Relaxed structures from a DFT study of Ga on Hf's site near the interface of amorphous HfO2 on amorphous InGaZn4O7

They can include metastable forms and reference structures, such as a clean host or a free molecule. Learned potentials proposed many of the starting structures, and made any amorphous part.

A periodic cell (Ga23Hf79In22O314Zn88, charge -1), relaxed in HSE06:
526
Lattice="11 11 0 -11 11 0 0 0 26.5684" pbc="T T T"
O -6.584 8.62 0.026
O 3.009 6.405 0.47
O -0.066 7.087 0.596
O 2.95 17.475 0.613
O -0.056 18.119 0.55
In 1.469 2.617 0.776
In 1.476 13.552 0.833
Zn 2.839 8.377 0.928
O -4.24 8.996 0.904
O 6.705 8.957 0.869
O -1.279 9.503 0.946
O -1.305 20.516 0.905
Zn 0.103 21.85 1.03
Zn -3.669 7.131 1.104
Zn 0.108 10.845 1.053
Zn -3.697 18.109 1.079
O 1.881 10.017 1.197
O -4.838 5.562 1.322
Zn -8.148 8.408 1.294
O -9.129 10.027 1.269
O -4.84 16.543 1.307
O 1.291 4.55 1.411
O 5.12 10.954 1.444
Zn -5.101 12.816 1.392
Zn 5.859 12.772 1.38
O 1.286 15.506 1.447
In 7.931 10.506 1.518
O -5.842 11.003 1.479
In -3.023 10.528 1.558
Zn 4.371 6.05 1.821
Zn 4.396 17.032 1.925
O -0.15 1.636 1.984
O -0.145 12.613 2.03
Zn 3.28 11.048 2.093
Zn -7.699 11.121 2.068
Zn -0.836 7.912 2.215
Zn -0.854 18.925 2.175
O -3.194 12.446 2.28
O 7.787 12.43 2.259
O -8.398 12.92 2.405
Zn -5.479 9.219 2.466
Zn 5.504 9.211 2.452
O 2.603 12.863 2.461
O 4.175 7.885 2.639
O -5.595 14.21 2.619
O 5.373 14.21 2.581
Ga -1.731 2.361 2.738
O -2.145 4.122 2.692
Zn -4.12 4.358 2.702
O -2.125 15.131 2.698
Zn -4.108 15.388 2.696
O -2.596 7.253 2.798
O -6.789 7.867 2.765
Ga -1.716 13.373 2.77
O -2.596 18.249 2.775
Zn 1.464 5.224 3.17
Zn 1.461 16.201 3.197
O 7.02 9.964 3.545
O 3.445 5.508 3.565
O -3.971 9.979 3.573
O 3.443 16.482 3.608
Zn 0.967 1.884 3.675
O 0.088 6.506 3.691
Zn 0.97 12.866 3.719
In 3.711 14.221 3.719
In -7.29 14.258 3.7
O 0.093 17.509 3.673
O -0.73 9.169 3.949
O -7.053 10.596 3.941
O -0.74 20.169 3.922
O 3.953 10.569 3.958
In -2.003 5.701 4.127
In -1.988 16.709 4.125
Ga 3.718 7.223 4.337
O 1.708 3.57 4.392
Zn -2.817 8.668 4.411
Zn 8.175 8.655 4.38
Zn 5.745 11.235 4.378
Zn -5.262 11.256 4.377
O 1.714 14.556 4.419
O -1.064 1.877 4.472
O -1.061 12.879 4.505
Ga 3.68 18.166 4.459
O -3.965 4.881 4.62
O 2.2 8.351 4.63
O -3.946 15.885 4.621
O 2.187 19.359 4.606
Zn -0.881 10.943 4.73
Zn 10.116 10.945 4.704
Ga 0.407 7.939 4.806
Ga 0.394 18.947 4.787
O -6.052 13.103 5.049
O 4.964 13.085 5.047
O -9.729 11.337 5.072
O 1.273 11.326 5.101
Ga -8.27 10.066 5.15
Ga 2.733 10.057 5.174
Zn -4.693 14.385 5.496
Zn 6.313 14.376 5.51
O -5.967 7.442 5.647
O 5.051 7.475 5.561
O -2.775 7.195 5.676
O -2.769 18.199 5.665
Zn 0.96 4.645 5.904
O -1.036 4.94 5.858
Zn 0.983 15.659 5.923
O -1.013 15.953 5.86
Zn -4.537 17.175 6.038
Zn -1.483 3.039 6.079
Zn -4.527 6.161 6.069
O -2.116 10.448 6.13
O 8.896 10.456 6.119
Zn -1.48 14.057 6.097
O -5.005 10.88 6.361
O 6.007 10.872 6.356
O 2.237 17.02 6.436
O 2.175 5.978 6.51
Ga 1.167 1.34 6.648
O 0.011 7.931 6.589
O 0.022 18.93 6.576
Zn 5.338 9.001 6.746
Ga 1.167 12.346 6.669
O -3.272 13.438 6.741
O 7.73 13.431 6.739
Zn -5.664 9.012 6.764
Zn -6.365 12.306 6.776
Zn 4.638 12.286 6.778
O 0.4 2.961 6.919
O -7.658 9.623 6.854
O 3.367 9.642 6.871
Ga -3.345 11.529 6.949
Ga 7.662 11.524 6.946
O 0.409 13.974 6.932
O -5.655 15.576 6.904
O 5.343 15.551 6.911
In -1.581 6.556 7.32
In -1.578 17.561 7.319
Zn -0.862 9.567 7.374
O -8.178 12.182 7.435
O 2.824 12.189 7.448
Zn -0.856 20.567 7.359
Zn 3.651 5.261 7.511
Zn 3.664 16.274 7.513
O 0.152 0.247 7.728
Zn 1.811 7.48 7.711
O 0.136 11.258 7.737
Zn 1.851 18.52 7.668
O -3.373 5.52 8.022
O -3.359 16.516 8.025
O 6.315 8.335 8.344
O -4.68 8.346 8.359
In -4.432 14.673 8.429
In 6.564 14.668 8.438
Ga -8.346 10.449 8.463
Ga 2.658 10.442 8.474
O -5.762 13.035 8.498
O 5.24 13.024 8.5
Zn 0.642 3.899 8.707
O -0.313 5.601 8.729
Zn 0.64 14.896 8.724
O -0.312 16.597 8.729
O -1.63 8.393 8.769
O 1.471 9.046 8.847
O -3.319 11.262 8.755
O 7.685 11.256 8.751
O -1.628 19.392 8.753
O 1.479 20.047 8.844
O 3.489 6.875 8.907
O 2.6 15.129 8.948
O 3.491 17.877 8.901
O 2.598 4.122 8.964
Zn -7.689 13.335 9.226
Zn 3.313 13.337 9.223
Ga 0.257 0.918 9.449
Zn -6.379 8.35 9.479
Zn 4.62 8.346 9.471
Ga 0.254 11.913 9.462
In -4.264 6.46 9.631
O -6.809 10.249 9.596
O 4.191 10.244 9.61
Zn -5.266 11.545 9.619
Zn 5.733 11.54 9.625
In -4.261 17.458 9.625
O -0.301 2.588 9.805
In -3.315 9.344 9.816
In 7.686 9.341 9.804
O -8.951 11.741 9.848
O -0.293 13.586 9.822
O 2.046 11.734 9.855
O -5.632 15.889 10.054
O 5.363 15.888 10.054
In -0.074 8.942 10.3
In -0.07 19.942 10.288
O -0.885 10.873 10.4
O 10.121 10.875 10.389
Zn -2.745 12.349 10.449
Zn 8.257 12.349 10.44
O -3.625 14.118 10.408
O 7.37 14.117 10.409
In 3.325 5.493 10.487
Ga -0.728 5.924 10.465
In 3.32 16.491 10.482
Ga -0.726 16.924 10.465
O -2.569 6.117 10.892
O -4.936 7.989 10.866
O 6.073 7.996 10.857
O -2.568 17.117 10.892
O -6.908 13.074 11.049
O 4.084 13.076 11.049
O 0.507 7.132 11.082
O -4.101 10.987 11.098
O 6.905 10.985 11.096
O 0.511 18.134 11.073
Zn -5.415 14.338 11.38
Zn 5.58 14.337 11.384
O -2.073 8.869 11.501
In -7.66 10.971 11.543
In 3.336 10.97 11.548
O -2.069 19.869 11.483
Zn -2.57 4.261 11.639
Zn -2.57 15.263 11.64
O -0.571 4.553 11.704
O -0.57 15.555 11.709
Zn -0.23 2.624 11.767
Zn -0.228 13.625 11.782
O -9.394 9.799 11.935
O 1.601 9.801 11.946
O 2.314 4.608 12.107
O 3.721 6.926 12.074
O 2.308 15.596 12.098
O 3.719 17.909 12.083
Zn 2.056 7.95 12.178
Zn 9.419 10.617 12.245
Zn 2.057 18.95 12.17
Zn -1.575 10.614 12.261
O -1.911 12.595 12.309
O 9.084 12.6 12.302
Zn -8.235 13.669 12.398
Zn 2.761 13.663 12.412
Zn -2.679 7.381 12.565
Ga -5.828 7.944 12.592
Ga 5.178 7.952 12.579
O -6.273 9.731 12.584
O 4.727 9.738 12.593
Zn -2.68 18.391 12.556
O 1.04 1.827 12.947
Zn -4.623 10.789 12.956
Zn 6.379 10.793 12.953
O 1.032 12.826 12.977
Zn 0.552 5.454 13.078
Zn 0.551 16.453 13.083
O -5.838 15.016 13.181
O 5.154 15.016 13.184
O -4.442 7.029 13.43
O 6.557 7.037 13.425
O -7.244 11.927 13.466
O 3.739 11.935 13.469
O -2.815 4.097 13.561
O -2.805 15.098 13.565
Zn 3.484 16.105 13.642
Zn 3.487 5.093 13.662
Zn -9.948 10.853 13.689
Zn 1.058 10.852 13.71
O 1.405 7.117 13.792
O -4.441 12.622 13.797
O 6.546 12.625 13.79
O 1.404 18.116 13.782
O -1.433 6.644 13.899
O -0.783 9.963 13.893
Ga -2.712 13.273 13.887
Ga 8.278 13.271 13.884
O -1.43 17.655 13.887
O -0.79 20.966 13.873
Zn -4.5 5.085 13.999
Zn -4.493 16.092 13.982
O -3.804 9.601 14.291
O 7.195 9.601 14.283
O 2.972 3.184 14.389
Zn -0.245 8.108 14.366
O 2.963 14.193 14.406
Zn -0.242 19.121 14.355
O -0.072 4.25 14.614
Zn -6.915 10.258 14.617
Zn 4.085 10.263 14.624
O -0.061 15.262 14.639
O -6.466 8.206 14.727
O 4.532 8.211 14.738
Hf -6.177 13.236 14.693
Hf 4.817 13.244 14.696
O -8.805 9.712 14.89
O 2.198 9.719 14.906
Hf 1.142 2.684 14.966
Hf 1.139 13.68 14.985
O -1.665 12.534 15.202
O 9.312 12.522 15.199
Hf -1.714 5.227 15.36
Hf 2.596 7.707 15.437
Hf -2.233 10.33 15.396
Hf 8.763 10.341 15.385
Hf -1.706 16.256 15.36
Hf 2.587 18.709 15.431
O 3.12 5.754 15.47
Hf -4.464 7.856 15.531
Hf 6.535 7.859 15.532
O 3.12 16.755 15.456
O -3.707 5.904 15.623
O -10.008 11.848 15.564
O 0.997 11.85 15.611
O -3.71 16.899 15.611
O -6.212 11.692 16.031
O 4.778 11.699 16.035
O -2.505 8.352 16.122
O -5.882 14.764 16.063
O 5.118 14.773 16.063
O -2.511 19.353 16.119
O -2.84 3.742 16.225
O 0.668 7.94 16.179
O -2.788 14.76 16.246
O 0.663 18.92 16.168
O -3.449 11.479 16.546
O 7.531 11.466 16.544
O -0.728 9.989 16.641
O -0.716 20.984 16.601
O 1.829 3.328 16.762
O 1.843 14.305 16.798
Hf -9.666 10.286 16.86
Hf 1.332 10.267 16.883
O -5.578 6.59 17.017
O 5.433 6.591 17.018
O -5.1 9.117 17.006
O 5.901 9.124 17.01
O -1.162 6.021 17.126
Hf 3.398 15.626 17.141
O -1.171 17.031 17.136
Hf 3.41 4.616 17.162
O -8.075 8.777 17.187
O 2.925 8.769 17.202
Hf -2.255 13.071 17.263
Hf 8.714 13.068 17.277
Hf -4.377 4.742 17.404
Hf -4.375 15.734 17.392
Hf -0.876 8.033 17.489
Hf -0.883 19.048 17.479
Hf -5.127 11.082 17.672
Hf 5.861 11.101 17.679
O -0.768 3.486 17.968
O -9.023 11.724 18.033
O 1.981 11.684 18.087
O -0.729 14.507 18.068
Hf -6.498 7.938 18.18
Hf 4.521 7.947 18.182
O -0.809 1.023 18.265
O 3.015 6.24 18.335
O -0.807 12.028 18.293
O 2.994 17.238 18.312
O -3.713 13.91 18.372
O 7.295 13.965 18.409
Hf 0.929 2.322 18.474
Hf 0.942 13.291 18.5
O -6.058 15.296 18.519
O 4.91 15.302 18.509
O 0.366 20.404 18.633
O 0.357 9.389 18.668
O -3.27 5.874 18.786
O -3.29 16.863 18.767
O -2.232 8.671 18.928
O -2.228 19.708 18.924
O -6.238 9.878 18.965
O 4.763 9.897 18.971
O -3.447 11.345 19
O 7.567 11.424 18.997
O 2.44 3.775 19.091
Hf -1.35 5.087 19.172
O -5.901 12.476 19.191
O 5.065 12.505 19.174
O 2.363 14.802 19.171
Hf -1.406 16.105 19.192
O 0.312 6.856 19.326
O 0.311 17.863 19.314
Hf -1.606 10.614 19.589
Hf 9.398 10.659 19.596
O -5.357 7.409 19.827
O 5.631 7.443 19.843
Hf 1.871 5.639 20.06
Hf -6.784 14.191 20.072
Hf 4.218 14.222 20.08
Hf 1.861 16.669 20.072
Hf -3.301 7.596 20.245
Hf -3.324 18.657 20.252
O 0.745 1.878 20.443
O -2.236 3.688 20.434
O 0.18 4.455 20.398
Hf 1.102 8.752 20.402
Hf -3.739 13.016 20.364
Hf 7.297 13.06 20.411
O -2.298 14.654 20.409
Hf 1.087 19.763 20.36
O 0.704 12.971 20.498
O -8.564 10.28 20.618
Hf -6.615 10.961 20.561
Hf 4.389 10.995 20.562
O 2.761 18.546 20.642
O 2.758 7.526 20.726
O 2.44 10.282 20.66
O 0.006 15.66 20.685
O -1.954 12.152 20.85
O 9.098 12.215 20.856
O -1.976 17.41 20.927
O -1.91 6.392 20.952
O -0.08 10.335 21.067
O -5.086 14.439 21.089
O 5.913 14.485 21.09
O -0.091 21.32 21.054
O 3.466 4.845 21.236
O -7.606 12.644 21.224
O 3.373 12.67 21.224
O 3.533 15.948 21.208
O -2.609 9.512 21.289
O 8.379 9.553 21.278
O -4.798 11.504 21.4
O 6.208 11.541 21.381
Hf -0.748 2.826 21.499
Hf -0.875 13.764 21.535
Hf -6.297 7.376 21.664
Hf 4.701 7.431 21.713
O -6.224 9.427 21.869
O 4.8 9.476 21.869
Hf -9.376 11.701 21.884
Hf 1.617 11.718 21.899
O -4.232 7.929 22.125
O 0.057 8.006 22.105
O 6.771 7.959 22.121
O 0.009 18.981 22.055
O 1.312 5.871 22.317
O 1.395 16.92 22.325
Hf -0.808 16.937 22.506
O 5.717 5.898 22.598
Hf -4.315 9.988 22.613
Hf 6.711 10.016 22.615
O -5.311 5.9 22.671
Hf -0.921 6.118 22.702
O -3.241 13.509 22.652
O 7.683 13.493 22.675
O 1.501 3.066 22.77
O -0.166 1.107 22.934
Hf -1.039 9.844 22.859
O -0.171 12.159 22.924
O 1.651 14.172 22.88
Hf -1.043 20.881 22.872
Hf -4.53 15.08 22.978
Hf 6.477 15.073 23.012
O -0.774 4.078 23.105
Hf 2.747 4.49 23.102
O -9.415 9.735 23.08
O 1.584 9.726 23.143
Hf 2.867 15.596 23.118
O -0.722 14.973 23.169
O -2.746 16.492 23.449
O 3.595 18.392 23.376
O -2.817 5.473 23.51
O 3.684 7.53 23.47
Hf 1.667 7.663 23.514
O 8.33 10.889 23.545
Hf 1.566 18.698 23.458
O -2.7 10.814 23.565
O -6.462 14.465 23.573
O 4.567 14.476 23.625
O -1.991 8.043 23.663
O -2.057 19.213 23.737
O -8.628 11.971 23.836
O 2.306 11.994 23.857
Hf -3.901 7.102 24.115
Hf -3.897 18.1 24.098
O -5.279 11.65 24.245
O 5.695 11.645 24.232
O -4.824 8.95 24.45
O 6.314 8.997 24.42
Hf 0.477 2.404 24.492
Hf 0.502 13.448 24.496
O -0.018 17.723 24.491
O -0.01 6.684 24.558
Hf -3.254 12.49 24.58
Hf 7.699 12.487 24.606
O 2.477 5.76 24.678
O -0.377 9.798 24.816
Hf -6.927 12.881 24.844
O 2.448 16.693 24.799
O -0.241 20.737 24.82
Zn -1.875 4.098 24.868
Hf 4.032 12.867 24.858
O -3.869 14.544 24.949
Zn -1.903 15.134 24.863
O 7.152 14.554 24.995
O -1.489 2.111 25.068
Hf -9.154 10.418 25.084
Hf 1.792 10.402 25.131
O -1.484 13.119 25.073
O 5.614 6.086 25.196
O -5.376 6.131 25.269
Ga 3.984 6.943 25.346
O 2.111 19.383 25.309
O 2.369 3.014 25.436
Hf -7.092 7.133 25.435
O 1.816 8.362 25.411
O 2.36 13.974 25.55
Hf -1.14 19.108 25.635
O 0.009 4.114 25.681
Hf -1.073 8.118 25.679
O -0.048 15.129 25.715
O -7.315 11.041 25.773
O 3.65 11.033 25.755
O -2.802 7.139 25.914
O -2.81 18.038 25.903
Hf 5.531 10.124 25.953
Hf -5.412 10.207 26.018
O 0.827 0.956 26.055
O 0.778 11.952 26.07
Zn -5.128 15.419 26.235
Hf 1.125 5.711 26.305
O 4.368 8.503 26.256
O -3.711 11.412 26.297
O 7.258 11.38 26.278
Zn 5.897 15.394 26.28
O 5.029 13.641 26.392
O -5.978 13.652 26.403
Hf 1.071 16.652 26.355
